Calculated properties

HSE gives Zr on Al's site next to a vacancy of N in wurtzite AlN in P63mc (charge +1, spin 1/2, about Cs symmetry, nucleus: Al with 4 N at 1.89 to 1.90 Å, 3.19 Å from the atom with the most spin) (remark: the isotropic part lacks core polarization) an a_iso(²⁷Al) of 10.1 MHz and a b(²⁷Al) = (A∥ − A_iso)/2 of 0.89 MHz.